Computed values

## Mg4HfSiO8 (C2/m), +2% uniaxial strain along [010]
DFT (PBE) results
unit cell dimension a: 10.36 angstrom
unit-cell edge length b: 6.090 angstrom
c: 6.023 angstrom
theoretical density: 4.636 g cm⁻³
mean nearest-neighbor separation: 1.917 angstrom
shortest O nearest-neighbour distance: 1.789 angstrom

## MnFeTe2 (P-3m1, no. 164), -0.5% [0001] uniaxial strain
DFT (PBE) results
unit cell dimension a: 4.148 angstrom
c: 5.299 angstrom
theoretical density: 7.697 g cm⁻³
mean nearest-neighbor separation: 2.661 angstrom
shortest Te nearest-neighbour distance: 2.673 angstrom
longest Te–neighbour distance in the first coordination sphere: 2.806 angstrom

## SnSi3O8 (P3, no. 143)
DFT (PBEsol) results
unit cell dimension a: 5.200 angstrom
c: 9.026 angstrom
theoretical density: 2.600 g cm⁻³
mean nearest-neighbor separation: 1.643 angstrom
shortest O nearest-neighbour distance: 1.609 angstrom
longest O–neighbour distance in the first coordination sphere: 1.632 angstrom

## NiPt (P3m1, no. 156), ferromagnetic order
DFT (PBE) results
unit cell dimension a: 2.707 angstrom
c: 12.85 angstrom
theoretical density: 15.50 g cm⁻³
mean nearest-neighbor separation: 2.572 angstrom